Computed values

r²SCAN+U predicts that CrMnNbO6 [P42nm, tetragonal] has a magnetization M of 0.00 μB/atom.
r2SCAN meta-GGA predicts that PdSe [P42/m, tetragonal] has a G of 25 GPa and a Young's modulus E of 69 GPa.
r²SCAN+rVV10 predicts that S4Sc3 [C2/m, monoclinic] has a calculated band gap Eg of 0.00 eV.
r2SCAN meta-GGA predicts that GeTe4Y [P4/nmm, tetragonal] has a current spin polarization P (majority minus minority) of 0.00 %, a lowest intraband plasma frequency over all polarization directions of 0.38 eV, a ħω_p (largest principal component) of 5.84 eV, a bulk resistivity times mean free path, ρ0λ of 29.5 10⁻¹⁶ Ω m², a product of bulk resistivity and mean free path along the most favourable axis of 19.8 10⁻¹⁶ Ω m² and a Fermi velocity (RMS average) of 12.14 10⁵ m/s.
r2SCAN meta-GGA gives RhSnZr [Cm, monoclinic] a magnetization M of 0.00 μB/atom.
G0W0@r²SCAN (with r²SCAN's spin-orbit coupling added) gives O6Si2Sn [C2/c, monoclinic] a calculated direct bandgap Eg,dir (G0W0 with SOC) of 6.78 eV and a calculated energy difference between the lowest direct and fundamental quasiparticle gaps (G₀W₀ including spin–orbit coupling) of 0.07 eV.
r²SCAN+U gives BiFe2O6Sb [R3, rhombohedral] a magnetization M of 0.00 μB/atom.
r2SCAN meta-GGA gives In2O7Si2 [C2/m, monoclinic] a G of 69 GPa and a Young's modulus E of 182 GPa.
HSE06 with independent particles, at 532 nm predicts that thoreaulite (O6SnTa2) (wavelength: 532) has a refractive index n at 532 nm from the HSE06 band structure (below the direct band gap) of 2.34 and a birefringence Δn at 532 nm from the HSE06 band structure (for a photon energy below the direct gap) of 0.169.
HSE06 hybrid DFT predicts that Al2GeS [I-42d, tetragonal] has a volume of 21.9 Å3/atom.
r²SCAN+rVV10 gives As2Mg [P41212, tetragonal] a volume of 26.6 Å3/atom.
r2SCAN meta-GGA gives OZr2 [P-3m1, trigonal] a mass density of 6.82 g/cm3, a decomposition energy (negative if stable) of 74 meV per atom, an energy of cohesion of 6.64 eV atom⁻¹ and a total density of states (TDOS) at EF of 0.28 per eV per atom.